crystal, symmetry, system, functional, remark, result
In₂ZnMg₅, C2/m, "neutral zinc-site vacancy, supercell of 32 atoms", HSE12s, -, density of states N(E) averaged over approximately EF ± 0.4 eV 0.341 states/eV per atom
MnB₂, P6/mmm, "neutral boron-site vacancy, supercell of 24 atoms", DFT-r2SCAN, -, density of states N(E) averaged over approximately EF ± 0.4 eV 0.249 states/eV per atom; cell spin magnetic moment 0.000 Bohr magnetons; highest spin moment of any atom 2.660 Bohr magnetons
InZnCo₄Mn₂, P4/mmm, -, OFR2, -, density of states N(E) averaged over approximately EF ± 0.4 eV 1.067 states/eV per atom; spin polarization around the Fermi energy 12.25 %; highest spin moment of any atom 3.002 Bohr magnetons
Rh₆CaAs₄, P6̄m2, "neutral hydrogen interstitial, supercell of 33 atoms", DFT-PBEsol, -, density of states N(E) averaged over approximately EF ± 0.4 eV 0.453 states/eV per atom
SnCo₂Mg, P4/mmm, "antimony substituting for tin, 1/8 substitution", DFT-r2SCAN, -, density of states N(E) averaged over approximately EF ± 0.4 eV 0.563 states/eV per atom
Mn₃Ge, P6₃/mmc, "indium substituting for germanium, 25% In substitution", DFT (LDA), -, density of states N(E) averaged over approximately EF ± 0.4 eV 1.333 states/eV per atom; spin polarization around the Fermi energy 42.10 %; cell spin magnetic moment 15 Bohr magnetons; highest spin moment of any atom 1.296 Bohr magnetons
BiSc₂Ba₃O₉, P3̄m1, -, DFT-HSE06, -, density of states N(E) averaged over approximately EF ± 0.4 eV 0.472 states/eV per atom
Al₃Co₃Ti₂, P4mm, "neutral aluminum-site vacancy (12-fold site), supercell of 32 atoms", DFT-HSE06, -, density of states N(E) averaged over approximately EF ± 0.4 eV 0.423 states/eV per atom
CoRhMnGe, F4̄3m, "palladium substituting for rhodium, 1/8 substitution", DFT-r2SCAN, -, density of states N(E) averaged over approximately EF ± 0.4 eV 0.271 states/eV per atom; spin polarization around the Fermi energy 68.68 %; cell spin magnetic moment 41.29 Bohr magnetons; highest spin moment of any atom 3.662 Bohr magnetons
Al₅Ag₂Ni, R3m, "gold substituting for silver (next to 6 Ag and 6 Al), 1/8 substitution", HISS, -, density of states N(E) averaged over approximately EF ± 0.4 eV 0.280 states/eV per atom
Ta₂WTi₂C₅, R3m, "neutral carbon-site vacancy (next to 3 Ti and 3 W), supercell of 40 atoms", DFT-HSE06, -, density of states N(E) averaged over approximately EF ± 0.4 eV 0.270 states/eV per atom
Sc₈C₃Se₄O, R3̄m, "sulfur substituting for selenium (site 1 of 2), 1/8 substitution", HISS, -, density of states N(E) averaged over approximately EF ± 0.4 eV 0.230 states/eV per atom
Ti4AuGaC2, P-6m2, "Sn substituting for Ga, 1 in 4", DFT-PBEsol, -, density of states N(E) averaged over approximately EF ± 0.4 eV 0.563 states/eV per atom
InAu₂IrSc₄, C2/m, -, DFT-HSE06, -, density of states N(E) averaged over approximately EF ± 0.4 eV 0.460 states/eV per atom
Al₄Pt₃Rh, R3, "zinc substituting for platinum, 1/12 substitution", MS1, -, density of states N(E) averaged over approximately EF ± 0.4 eV 0.353 states/eV per atom
Bi₃Sr₅O, Fmmm, "tin substituting for bismuth (9-fold site), 1/12 substitution", DFT-PBEsol, "doubtful: the cells may differ in a second way, such as a distortion that only some of them made, so their differences needn't come from the stated change", density of states N(E) averaged over approximately EF ± 0.4 eV 0.208 states/eV per atom
Zr₄GeSi, P4/mcc, "neutral krypton interstitial, supercell of 24 atoms", DFT-PBEsol, -, density of states N(E) averaged over approximately EF ± 0.4 eV 0.551 states/eV per atom
Zr₄MgN₅, I4/m, -, MS-B86bl, -, density of states N(E) averaged over approximately EF ± 0.4 eV 0.217 states/eV per atom
AuPdPt₂Ba₆, R3, -, DFT-PBEsol, -, density of states N(E) averaged over approximately EF ± 0.4 eV 0.597 states/eV per atom
Sn₂La₆NO, Fm3̄m, "gallium substituting for tin, 1/8 substitution", DFT-r2SCAN, -, density of states N(E) averaged over approximately EF ± 0.4 eV 0.704 states/eV per atom
Au₅La, P6/mmm, -, MN15-L, -, density of states N(E) averaged over approximately EF ± 0.4 eV 0.537 states/eV per atom
W3VS5Se3, Pm, -, rVV10, -, density of states N(E) averaged over approximately EF ± 0.4 eV 0.318 states/eV per atom
Mo₄Ti₃HfC₈, P2/m, "neutral carbon-site vacancy (site 1 of 3), supercell of 32 atoms", r²SCAN+SOC, -, density of states N(E) averaged over approximately EF ± 0.4 eV 0.329 states/eV per atom
NbTaHf₂Ge₂, Immm, "zirconium substituting for hafnium, 1/10 substitution", DFT (LDA), -, density of states N(E) averaged over approximately EF ± 0.4 eV 0.492 states/eV per atom